Computed values

r2SCAN+U gives AgCu4(PO4)3 (space group C2/c, no. 15) a NN P–O separation of 1.52 Å, a NN Cu–O separation of 1.92 Å and a NN Ag–O separation of 2.47 Å.
r2SCAN predicts that Cu5ZnGe (space group C2/c, no. 15) has a NN Cu–Ge separation of 2.38 Å, a NN Cu–Zn separation of 2.42 Å and a distance between nearest copper atoms of 2.48 Å.
r2SCAN gives AgZn3 (space group P-6m2) a distance between nearest zinc atoms of 2.67 Å and a NN Ag–Zn separation of 2.75 Å.
r2SCAN predicts that Y2Rh4Ga3Ge (space group P-4m2, no. 115) has a NN Rh–Ga separation of 2.42 Å, a NN Rh–Ge separation of 2.45 Å and a NN Y–Rh separation of 3.15 Å.
r2SCAN+rVV10 predicts that C14H18I2N2 (space group P2_1/c, no. 14) has a NN C–H separation of 1.08 Å, a NN C–N separation of 1.34 Å, a distance between nearest carbon atoms of 1.37 Å and a NN H–I separation of 2.87 Å.
r2SCAN gives CrAl (space group P4/nmm) a distance between nearest chromium atoms of 2.52 Å and a NN Cr–Al separation of 2.60 Å.
r2SCAN+rVV10 gives La2BiTe (space group I4_1/amd, no. 141) a NN La–Bi separation of 3.26 Å and a NN La–Te separation of 3.27 Å.
r2SCAN gives Sr2Pd4GaSn3 (space group P-4m2, no. 115) a NN Pd–Ga separation of 2.65 Å, a NN Pd–Sn separation of 2.65 Å and a NN Sr–Sn separation of 3.51 Å.
r2SCAN predicts that TlNpO3(TeO3) (space group P1, no. 1) has a NN Np–O separation of 1.81 Å, a NN Te–O separation of 1.88 Å and a NN Tl–O separation of 2.63 Å.
r2SCAN predicts that ErPd2Si2 (space group I4/mmm, no. 139) has a distance between nearest silicon atoms of 2.30 Å, a NN Pd–Si separation of 2.44 Å and a NN Er–Si separation of 3.12 Å.
r2SCAN predicts that Au5Ge2 (space group C2/c, no. 15) has a NN Au–Ge separation of 2.53 Å.
r2SCAN gives Zr2Fe21B6 (space group Fm-3m, no. 225) a NN Fe–B separation of 2.13 Å, a distance between nearest iron atoms of 2.38 Å and a NN Zr–Fe separation of 2.58 Å.